According to PBEsol+D3(BJ), anticotunnite dilithium oxide (remark: doubtful: the differences between the cells may be largely numerical noise or rounding) has a CBM effective mass of 0.76 mₑ.
According to PBEsol, trigonal BaZn2As2 (P-3m1) (-2% biaxial strain in the (0001) plane) (remark: doubtful: the gap is so narrow that the bands may be inverted) has a CBM effective mass of 0.27 mₑ.
At the BLYP level, tetragonal LaYO2Te (I4mm) shows a CBM effective mass of 5.46 mₑ.
At the r²SCAN level, monoclinic Zn2GaAl3O8 (Cm) shows a CBM effective mass of 0.33 mₑ.
At the HSE06+D3(BJ) level, triclinic C5H6N2O5 (P-1) (+2.4% biaxial strain in the (001) plane) (remark: doubtful) shows a CBM effective mass of 5.81 mₑ.
According to HSE06+D3(BJ), triclinic HgGaBr4 (P-1) has a CBM effective mass of 1.07 mₑ.
According to SCAN, cubic Be6CdHgTe8 (F-43m) has a CBM effective mass of 0.13 mₑ.
At the r2SCAN+D3(BJ) level, trigonal Zr2TiSn2Se10 (P3m1) shows a CBM effective mass of 0.84 mₑ.
At the GLLB-SC level, Cs2TlAlCl6 (Fm-3m) (+1.5% biaxial strain in the (111) plane) (remark: doubtful) shows a CBM effective mass of 0.51 mₑ.
At the rSCAN level, tetragonal KHBr2 (I4/mcm) shows a CBM effective mass of 0.35 mₑ.
At the LDA level, monoclinic C7H6P2 (P2_1) shows a CBM effective mass of 2.64 mₑ.
At the r²SCAN level, hexagonal SrNiO3 (P63/mmc) (at 6 GPa) shows a CBM effective mass of 1.27 mₑ.
According to LDA, tetragonal Li2MgSnTe4 (I-4) (remark: doubtful) has a CBM effective mass of 0.36 mₑ.
At the rVV10 level, C6H4N2O (P21/c) (remark: doubtful) shows a CBM effective mass of 4.55 mₑ.
At the r2SCAN+D3(BJ) level, orthorhombic C6H2Br2N2O (P2_12_12_1) (at 2 GPa) shows a CBM effective mass of 3.36 mₑ.
At the rVV10 level, triclinic C26H10N4S4 (P-1) (remark: doubtful) shows a CBM effective mass of 1.29 mₑ.
According to r²SCAN, tetragonal Ba4PbO5 (I4) has a CBM effective mass of 0.71 mₑ.
According to r2SCAN+rVV10, monoclinic SbB3N4 (Cm) (on the lattice of AlB3N4) has a CBM effective mass of 0.60 mₑ.
At the BLYP level, Mg2Zn3O5 (Imm2) (-1.5% biaxial strain in the (001) plane) shows a CBM effective mass of 0.26 mₑ.
According to HSE06+D3, GaSCl (Amm2) (+1.5% biaxial strain in the (001) plane) has a CBM effective mass of 0.33 mₑ.
According to r2SCAN+D3(BJ), Mg2CdCl6 (C2/m) has a CBM effective mass of 0.54 mₑ.
At the r2SCAN+rVV10 level, trigonal SnZnSSe (P3m1) (+3% biaxial strain in the (0001) plane, other dimensions held) shows a CBM effective mass of 0.16 mₑ.
According to r²SCAN, orthorhombic Mg2CdS2Te (Cmc2_1) (+3% biaxial strain in the (001) plane) has a CBM effective mass of 0.22 mₑ.
According to r²SCAN, CsAlAsH (P3m1) (remark: doubtful) has a CBM effective mass of 0.22 mₑ.
According to r²SCAN, monoclinic MgZnMo2O8 (P2) (+2.25% shear strain between [010] and [001]) has a CBM effective mass of 1.45 mₑ.
At the HISS level, thiourea (CH4N2S) phase VI (Pnma) (remark: doubtful: the result may have an error that comes from the set-up or the analysis) shows a CBM effective mass of 1.65 mₑ.
At the rSCAN level, monoclinic TlCu7O4 (C2/m) shows a CBM effective mass of 0.23 mₑ.
At the AM05 level, tetragonal Cd2ZnSe2Te (I-4m2) shows a CBM effective mass of 0.07 mₑ.
At the r²SCAN level, tetragonal Rb2PbF2I4 (I4/mmm) shows a CBM effective mass of 0.40 mₑ.
According to r²SCAN, tetragonal Ba2ZrSnO6 (P4/mmm) has a CBM effective mass of 0.33 mₑ.
At the mBJ level, Cs3BiO4 (Imm2) shows a CBM effective mass of 1.19 mₑ.
At the GLLB-SC level, β-cristobalite silicon(IV) oxide (I-42d) (+1.2% biaxial strain in the (100) plane) shows a CBM effective mass of 0.61 mₑ. In the lab, SiO2 (amorphous) shows an electron mass of 0.5 m_e (film, tunnelling effective mass, thermally grown thin oxide, Fowler-Nordheim tunnelling).